Formula & Symmetry & Method & Result \\
\hline
LuPdGa2 & Cmcm & r²SCAN & share of sunlight that a flat surface absorbs 42 %; plasmonic quality −ε1/ε2 at 633 nm 0.15; reflectance at 633 nm 55 %; transmittance of daylight through a film 10 nm thick 25 %; contrast of the reflectance between polarisations at 633 nm 19 points; mean ε2 of the transitions between bands from 800 to 2500 nm 28.1 \\
KTl3 & P63/mmc & r²SCAN & share of sunlight that a flat surface absorbs 37 %; plasmonic quality −ε1/ε2 at 800 nm 0.14; reflectance at 800 nm 58 %; transmittance of daylight through a film 10 nm thick 31 %; contrast of the reflectance between polarisations at 800 nm 19 points; ratio of the second-greatest to the greatest of the three principal plasma energies 0.39 \\
Zr3TlC & Pm-3m & r²SCAN & share of sunlight that a flat surface absorbs 50 %; plasmonic quality −ε1/ε2 at 450 nm 0.16; reflectance at 450 nm 62 %; contrast of the reflectance between polarisations at 450 nm 0 points \\
CaPt2Al2 & I4/mmm & r²SCAN & share of sunlight that a flat surface absorbs 28 %; plasmonic quality −ε1/ε2 at 633 nm 1.19; reflectance at 633 nm 75 %; transmittance of daylight through a film 10 nm thick 36 %; contrast of the reflectance between polarisations at 633 nm 6 points; mean ε2 of the transitions between bands from 800 to 2500 nm 34.7 \\
Ti2CdC & P63/mmc & r²SCAN & share of sunlight that a flat surface absorbs 48 %; plasmonic quality −ε1/ε2 at 633 nm 0.00; reflectance at 633 nm 47 %; contrast of the reflectance between polarisations at 633 nm 2 points; ratio of the second-greatest to the greatest of the three principal plasma energies 1; transmittance of daylight through a film 10 nm thick 34 % \\
NiAsP & P213 & r²SCAN & share of sunlight that a flat surface absorbs 43 %; plasmonic quality −ε1/ε2 at 633 nm 0.00; reflectance at 633 nm 57 %; transmittance of daylight through a film 10 nm thick 10 %; contrast of the reflectance between polarisations at 633 nm 0 points; ratio of the second-greatest to the greatest of the three principal plasma energies 1 \\
Ti2O2N & P-3m1 & r2SCAN+rVV10 & share of sunlight that a flat surface absorbs 63 %; plasmonic quality −ε1/ε2 at 633 nm 0.00; reflectance at 633 nm 26 %; contrast of the reflectance between polarisations at 633 nm 3 points \\
SrGa2Al2 & I4/mmm & r²SCAN & share of sunlight that a flat surface absorbs 42 %; plasmonic quality −ε1/ε2 at 250 nm 1.47; reflectance at 250 nm 70 %; transmittance of daylight through a film 10 nm thick 13 %; contrast of the reflectance between polarisations at 250 nm 0 points \\
SrCu2Sn2 & C2/m & r²SCAN & share of sunlight that a flat surface absorbs 46 %; plasmonic quality −ε1/ε2 at 532 nm 0.00; reflectance at 532 nm 49 %; transmittance of daylight through a film 10 nm thick 28 % \\
antifluorite Rh2As & - & r²SCAN & share of sunlight that a flat surface absorbs 43 %; plasmonic quality −ε1/ε2 at 800 nm 0.09; reflectance at 800 nm 51 %; transmittance of daylight through a film 10 nm thick 26 % \\
MgTe3 & Im-3m & r²SCAN & share of sunlight that a flat surface absorbs 18 %; plasmonic quality −ε1/ε2 at 633 nm 7.43; reflectance at 633 nm 93 %; transmittance of daylight through a film 10 nm thick 71 % \\
Li2Pd2Bi & R-3m & r²SCAN & share of sunlight that a flat surface absorbs 35 %; plasmonic quality −ε1/ε2 at 633 nm 0.94; reflectance at 633 nm 68 %; transmittance of daylight through a film 10 nm thick 43 % \\
ordered AuGa0.5Al1.5 & P-4m2 & r²SCAN & share of sunlight that a flat surface absorbs 30 %; plasmonic quality −ε1/ε2 at 633 nm 0.95; reflectance at 633 nm 58 %; transmittance of daylight through a film 10 nm thick 56 %; contrast of the reflectance between polarisations at 633 nm 2 points; ratio of the second-greatest to the greatest of the three principal plasma energies 1 \\
ScRh6SiP3 & P-6 & r²SCAN & share of sunlight that a flat surface absorbs 48 %; plasmonic quality −ε1/ε2 at 450 nm 0.00; reflectance at 450 nm 47 %; contrast of the reflectance between polarisations at 450 nm 9 points \\
Mg2AgZn3 & P63/mmc & r²SCAN & share of sunlight that a flat surface absorbs 22 %; plasmonic quality −ε1/ε2 at 250 nm 2.25; reflectance at 250 nm 74 %; transmittance of daylight through a film 10 nm thick 17 % \\
Sr2Pd2In & C2/c & r²SCAN & share of sunlight that a flat surface absorbs 39 %; plasmonic quality −ε1/ε2 at 633 nm 0.55; reflectance at 633 nm 61 %; transmittance of daylight through a film 10 nm thick 40 %; contrast of the reflectance between polarisations at 633 nm 22 points; ratio of the second-greatest to the greatest of the three principal plasma energies 0.65 \\
Ir3Si & I4/mcm & r²SCAN & share of sunlight that a flat surface absorbs 43 %; plasmonic quality −ε1/ε2 at 633 nm 0.00; reflectance at 633 nm 58 %; transmittance of daylight through a film 10 nm thick 13 %; contrast of the reflectance between polarisations at 633 nm 3 points; mean ε2 of the transitions between bands from 800 to 2500 nm 37.9 \\
YCu & Pm-3m & r²SCAN & share of sunlight that a flat surface absorbs 38 %; plasmonic quality −ε1/ε2 at 555 nm 0.00; reflectance at 555 nm 36 %; transmittance of daylight through a film 10 nm thick 51 %; contrast of the reflectance between polarisations at 555 nm 0 points; ratio of the second-greatest to the greatest of the three principal plasma energies 1 \\
Hf4C3F2 & P-3m1 & r2SCAN+rVV10 & share of sunlight that a flat surface absorbs 50 %; plasmonic quality −ε1/ε2 at 633 nm 0.44; reflectance at 633 nm 44 %; transmittance of daylight through a film 10 nm thick 63 %; contrast of the reflectance between polarisations at 633 nm 23 points \\
Sc2Ni3Si & P63/mmc & r²SCAN & share of sunlight that a flat surface absorbs 40 %; plasmonic quality −ε1/ε2 at 633 nm 0.02; reflectance at 633 nm 55 %; transmittance of daylight through a film 10 nm thick 21 %; contrast of the reflectance between polarisations at 633 nm 2 points; mean ε2 of the transitions between bands from 800 to 2500 nm 42.0 \\
YMgAu2 & Fm-3m & r²SCAN & share of sunlight that a flat surface absorbs 26 %; plasmonic quality −ε1/ε2 at 633 nm 1.78; reflectance at 633 nm 75 %; transmittance of daylight through a film 10 nm thick 53 % \\
PtInAl & P4/mmm & r²SCAN & share of sunlight that a flat surface absorbs 23 %; plasmonic quality −ε1/ε2 at 633 nm 2.63; reflectance at 633 nm 84 %; transmittance of daylight through a film 10 nm thick 54 %; contrast of the reflectance between polarisations at 633 nm 2 points; ratio of the second-greatest to the greatest of the three principal plasma energies 1 \\
Mg2CdIn & I4/mmm & r²SCAN & share of sunlight that a flat surface absorbs 16 %; plasmonic quality −ε1/ε2 at 300 nm 3.43; reflectance at 300 nm 84 %; transmittance of daylight through a film 10 nm thick 14 %; contrast of the reflectance between polarisations at 300 nm 1 points \\
LiMg2Ga3 & Cmmm & r²SCAN & share of sunlight that a flat surface absorbs 18 %; plasmonic quality −ε1/ε2 at 300 nm 1.46; reflectance at 300 nm 74 %; transmittance of daylight through a film 10 nm thick 30 %; contrast of the reflectance between polarisations at 300 nm 9 points \\
PdGaAl & F-43m & r²SCAN & share of sunlight that a flat surface absorbs 19 %; plasmonic quality −ε1/ε2 at 633 nm 4.41; reflectance at 633 nm 90 %; transmittance of daylight through a film 10 nm thick 57 % \\
Y3GeC & Pm-3m & r2SCAN+rVV10 & share of sunlight that a flat surface absorbs 55 %; plasmonic quality −ε1/ε2 at 633 nm 0.00; reflectance at 633 nm 44 %; transmittance of daylight through a film 10 nm thick 32 %; contrast of the reflectance between polarisations at 633 nm 0 points; mean ε2 of the transitions between bands from 800 to 2500 nm 12.0 \\
CaPd2CuAs & P4/nmm & r2SCAN+rVV10 & share of sunlight that a flat surface absorbs 44 %; plasmonic quality −ε1/ε2 at 633 nm 0.00; reflectance at 633 nm 53 %; transmittance of daylight through a film 10 nm thick 25 %; contrast of the reflectance between polarisations at 633 nm 9 points \\
SrHg2 & P6/mmm & r²SCAN & share of sunlight that a flat surface absorbs 36 %; plasmonic quality −ε1/ε2 at 633 nm 0.68; reflectance at 633 nm 67 %; transmittance of daylight through a film 10 nm thick 36 %; contrast of the reflectance between polarisations at 633 nm 0 points \\
SrPt2Ge2 & P4/nmm & r²SCAN & share of sunlight that a flat surface absorbs 35 %; plasmonic quality −ε1/ε2 at 633 nm 0.86; reflectance at 633 nm 68 %; transmittance of daylight through a film 10 nm thick 39 %; contrast of the reflectance between polarisations at 633 nm 3 points; mean ε2 of the transitions between bands from 800 to 2500 nm 35.7 \\
In3NbS2 & P-6m2 & r2SCAN+rVV10 & share of sunlight that a flat surface absorbs 29 %; plasmonic quality −ε1/ε2 at 633 nm 0.46; reflectance at 633 nm 72 % \\
SrCa2Pt & Cmcm & r²SCAN & share of sunlight that a flat surface absorbs 39 %; plasmonic quality −ε1/ε2 at 633 nm 0.77; reflectance at 633 nm 62 %; transmittance of daylight through a film 10 nm thick 50 %; contrast of the reflectance between polarisations at 633 nm 9 points; mean ε2 of the transitions between bands from 800 to 2500 nm 31.6 \\
SrAl4 & I4/mmm & r²SCAN & share of sunlight that a flat surface absorbs 40 %; plasmonic quality −ε1/ε2 at 350 nm 1.10; reflectance at 350 nm 72 %; transmittance of daylight through a film 10 nm thick 13 %; contrast of the reflectance between polarisations at 350 nm 6 points \\